At the DFT-PBE level, the hafnium tantalum niobium nitride HfTa2NbN4 (space group Cmmm) shows a cell volume per atom of 11 A^3/atom.

At the PBE+D4 level, the gold bismuth fluoride AuBiF4 (space group Cmmm) shows a calculated VBM–CBM gap of 0.5 eV.